α-quartz SiO₂, sulfur-on-oxygen substitution, charge +2, atom: O with 1 S at 1.78 Å and 2 Si at 1.80 to 1.86 Å, 1.8 Å from the defect by DFT-r2SCAN (remark: metastable, as the same atoms form a lower defect) → Bader charge of O (ground state) -1.35 e, change in the Bader charge of O (from the perfect crystal) 0.27 e
beta-Ga2O3 in C2/m, As on O's site, charge +1, on the O site with 3 Ga at 1.84 to 1.94 Å by DFT-r2SCAN → Bader charge of O (one atom 1.9 Å from the defect's centre) -1.23 e, Bader charge of Ga (mean over 2 atoms 2.3 Å from the defect's centre, the lower in value of 2 sorts there) 1.66 e, Bader charge of Ga (one atom 2.3 Å from the defect's centre, the higher in value of 2 sorts there) 1.73 e, Bader charge of O (mean over 2 atoms 2.8 Å from the defect's centre) -1.30 e, Bader charge of O (mean over 2 atoms 3.0 Å from the defect's centre) -1.30 e, Bader charge of Ga (mean over 2 atoms 3.1 Å from the defect's centre) 1.90 e
hydroxylated α-Al2O3(0001), with 15.3 bridging OH per nm², O atom (bonded to C and Hf) of intact adsorbed Hf(OMe)4, coverage 0.73 per nm² by r2SCAN on r2SCAN+rVV10 geometries → Bader charge of O (ground state) -1.19 e, Bader charge of O (with the core hole, counting its charge) -0.70 e, adsorbate's gain of Bader electrons with the core hole (which overstates the charge transfer) 0.14
hydroxylated wurtzite ZnO(0001), with 5.6 bridging OH per nm², surface O atom (bonded to H and Zn; accepting an H bond from O; 0.6 Å above the adsorbate-free surface's top heavy atom) beside intact adsorbed acetic acid, coverage 0.92 per nm² by r2SCAN on r2SCAN+rVV10 geometries (remark: the slab has an unscreened polarization field; at best metastable, as a reacted form is lower; a bond of the surface opens) → Bader charge of O (ground state) -1.28 e, Bader charge of O (with the core hole, counting its charge) -0.77 e
amorphous InGaZnO4 with 6.9 OH per nm², surface O atom (bonded to H and 2 Zn, and to Al of the adsorbate; donating an H bond to O; 1.3 Å below the adsorbate-free surface's top heavy atom) beside reacted AlEt3 (split into C4H10Al (on O) and C2H5 (on Ga)), coverage 0.86 per nm² by r2SCAN on r2SCAN+rVV10 geometries (remark: one small patch, and a learned potential made the glass; the surface is metastable, as it has a lower form; other products may be lower) → Bader charge of O (ground state) -1.43 e, Bader charge of O (with the core hole, counting its charge) -0.89 e
aminated m-HfO₂(001) surface with bridging NH₂ and bridging OH coverages of 3.8 and 3.8 nm⁻², respectively, surface O atom (bonded to H and 2 Hf, and to Mo of the adsorbate; donating an H bond to O; 1.3 Å below the adsorbate-free surface's top heavy atom) beside the adsorbed product of the step N-H* + MoO2Cl2 → N-MoO2Cl* + HCl, coverage 0.95 per nm² by r2SCAN on r2SCAN+rVV10 geometries (remark: the surface is metastable, as it has a lower form; the product may have lower forms) → Bader charge of O (ground state) -1.31 e, Bader charge of O (with the core hole, counting its charge) -1.07 e
TiN(111) with a mixed O/OH termination (O:OH = 2:1) filling all sites of the next N layer, surface O atom (bonded to 3 Ti; accepting an H bond from F; 0.1 Å below the adsorbate-free surface's top heavy atom; one of 2 alike) beside reacted hexafluorobutadiene (split into C4HF5 (with H from the slab, with no bond to the surface) and HF (with H from the slab, with no bond to the surface)), coverage 1.08 per nm² by r2SCAN on r2SCAN+rVV10 geometries (remark: an idealized termination; other products may be lower) → Bader charge of O (ground state) -1.23 e, Bader charge of O (with the core hole, counting its charge) -0.81 e
bare NiAl(110), O atom (bonded to 2 O) of intact adsorbed O3, coverage 1.08 per nm² by r2SCAN on r2SCAN+rVV10 geometries (remark: at best metastable, as a reacted form is lower) → Bader charge of O (ground state) -0.06 e, Bader charge of O (with the core hole, counting its charge) -0.09 e, adsorbate's gain of Bader electrons with the core hole (which overstates the charge transfer) 0.96
adsorbate-free Mo(110), O atom (in ClMoO; bonded to Mo, and to 3 Mo of the surface) of reacted MoOCl4 (split into ClMoO (on Mo) and 3 × Cl (on Mo)), coverage 0.89 per nm² by r2SCAN on r2SCAN+rVV10 geometries (remark: other products may be lower) → Bader charge of O (ground state) -1.17 e, Bader charge of O (with the core hole, counting its charge) -0.80 e, adsorbate's gain of Bader electrons with the core hole (which overstates the charge transfer) 0.75
adsorbate-free W(110), O atom (in C5O5W; bonded to C, and to 2 W of the surface) of reacted W(CO)6 (split into C5O5W (on W) and CO (on W)), coverage 0.88 per nm² by r2SCAN on r2SCAN+rVV10 geometries (remark: other products may be lower) → Bader charge of O (ground state) -1.13 e, Bader charge of O (with the core hole, counting its charge) -0.75 e, adsorbate's gain of Bader electrons with the core hole (which overstates the charge transfer) 0.80
amorphous HfO2 between TaN(001) electrodes, O atom (bonded to 1 Ta at 2.03 Å and 2 Hf at 2.07 to 2.11 Å; 1.9 Å into the amorphous HfO2 from the electrode's outer plane) in a stack by DFT-r2SCAN (remark: one small model of the interface) → Bader charge of O (ground state) -1.30 e, gain of electrons on the atom with a core hole (in the bands within about 1 eV of the Fermi level) 0.00
Si(100)-(2×1):H,OH with one of each on every dimer and all OH along the same edge of the row, O atom (in CH2O2; bonded to C, and to Si of the surface) of reacted HCOOH (inserted into a surface Si-Si bond), coverage 0.85 per nm² by r2SCAN on r2SCAN+rVV10 geometries (remark: other products may be lower) → Bader charge of O (ground state) -1.41 e, Bader charge of O (with the core hole, counting its charge) -0.82 e, adsorbate's gain of Bader electrons with the core hole (which overstates the charge transfer) 0.32
c-In₂O₃, oxygen self-interstitial, charge 0 by DFT-r2SCAN → Bader charge of O (one atom 0.0 Å from the defect's centre) -0.69 e, Bader charge of O (one atom 1.5 Å from the defect's centre) -0.74 e, Bader charge of In (one atom 2.1 Å from the defect's centre) 1.94 e, Bader charge of In (one atom 2.2 Å from the defect's centre) 1.98 e, Bader charge of O (one atom 2.7 Å from the defect's centre) -1.28 e, Bader charge of O (mean over 3 atoms 2.8 Å from the defect's centre) -1.28 e
bare (-111) surface of monoclinic ZrO₂, surface O atom (bonded to 3 Zr; 0.9 Å below the surface's top heavy atom; one of 6 alike) by r2SCAN on r2SCAN+rVV10 geometries → Bader charge of O (ground state) -1.31 e, Bader charge of O (with the core hole, counting its charge) -0.81 e, range of the initial-state O 1s shifts over the like atoms (highest less lowest) 0.20 eV